DFT results

Compound  Space group  System  Method  Remark  Result
CuAl2PSe2  I-4m2  -  DFT-HSE06  -  formation energy -0.78 eV/atom
Nb-Ti-Mo-Co compound NbTiMoCo  P4mm  in the HfTiMoCo lattice  TASK  -  mean density of states in a window of roughly ±0.2 eV centred on EF 0.735 states/eV per atom; Fermi-surface average of vF 2.624 10⁵ m/s
HgZn3STe3  R3m  +1.5% biaxial strain in the (0001) plane, other dimensions held  MS-B86bl  doubtful: the cell isn't fully relaxed  ΔE vs. the undeformed cell 4.608 meV/atom; mean in-plane stress σ∥ (positive = tensile) 1.503 GPa
Sr-Co compound SrCo3  R-3m  in the SrCu3 lattice  DFT-PBEsol  -  mean density of states in a window of roughly ±0.2 eV centred on EF 1.029 states/eV per atom; Fermi-surface average of vF 2.890 10⁵ m/s; spin polarization near EF -57.68 %; largest atomic spin magnetic moment 1.568 μ_B
Ga2Al4P3As3  Pm  -1.5% biaxial strain parallel to (001)  DFT (LDA)  -  hole conductivity effective mass (directional harmonic mean) 0.247 m0
Ga5Al3P8 (gallium aluminum phosphide)  Amm2  ε = -3% along [001], all other strain components zero  DFT-r2SCAN  -  ΔE vs. the undeformed cell 8.438 meV/atom; applied uniaxial stress (σ > 0 for tension) -4.352 GPa
PtNi3Si2  P-6m2  at 3 GPa  WC  -  mean density of states in a window of roughly ±0.2 eV centred on EF 0.553 states/eV per atom
Sc-In-Al-Ga compound Sc8In2AlGa  Imm2  +3% biaxial strain parallel to (100)  DFT-r2SCAN  -  mean density of states in a window of roughly ±0.4 eV centred on EF 1.080 states/eV per atom; ΔE vs. the undeformed cell 14.72 meV/atom; mean in-plane stress σ∥ (positive = tensile) 3.256 GPa
AgRa2ReO6  Fm-3m  -  MS-PBEl  -  electron effective mass 2.99 m0
CuOF  C2/m  in the AgOF lattice  PBEsol+DMFT  -  largest long-lived d-shell local moment in the paramagnetic state 0.002 μ_B; largest instantaneous d-shell magnetic moment 0.224 μ_B
AlWMo2Co12  P-6m2  -  PET-OMat-S (machine-learned potential)  -  average volume per atom 11.4 Å³ per atom
C10H10Cl2ZnN6O2  P-1  -  rVV10  -  calculated direct gap Eg,dir 2.405 eV
Nb2MoReTe8 (niobium molybdenum rhenium telluride)  P3m1  -  DFT (LDA)  doubtful: it includes the strain energy of another functional's geometry  formation energy -0.23 eV/atom
Ba2SrO3 (barium strontium oxide)  Immm  Imm2 ordering  RPA@r²SCAN  -  relative energy vs. Immm ordering -0.846 meV/atom
KHfS2 (potassium hafnium sulfide)  R-3m  -  PET-OMAD-S (machine-learned potential)  -  formation energy -1.55 eV/atom
CaGaSn  P63/mmc  at 3 GPa  DFT (LDA)  -  mean density of states in a window of roughly ±0.4 eV centred on EF 0.170 states/eV per atom
Rh5GaAs (rhodium gallium arsenide)  P4/mmm  -  DFT-PBEsol  -  average volume per atom 14.5 Å³ per atom
La4NiO8 (lanthanum nickel oxide)  Cmmm  ε_[001] = -1%, uniaxial  DFT-r2SCAN  -  average volume per atom 13.7 Å³ per atom
MoCoSi (molybdenum cobalt silicide)  F-43m  -  DFT-PBEsol  -  compression modulus 223 GPa
LiNaBi2S4 (lithium sodium bismuth sulfide)  P2/m  in the LiNaBi2Se4 lattice  DFT-HSE06  -  calculated energy band gap 1.98 eV
K3AlF6 (potassium aluminum fluoride)  I4/m  -  DFT-HSE06  -  average volume per atom 15.8 Å³ per atom
Ti3Sn2N5  C2/m  -2% biaxial strain in the (010) plane  DFT-PBEsol  -  average volume per atom 11.5 Å³ per atom
MgSn3PbSe5 (magnesium tin lead selenide)  Cm  ε_[001] = +1%, uniaxial  DFT-PBEsol  -  average volume per atom 25.8 Å³ per atom
NbPt4S6Se4  P3m1  -  DFT (LDA)  doubtful: it includes the strain energy of another functional's geometry  formation energy -0.62 eV/atom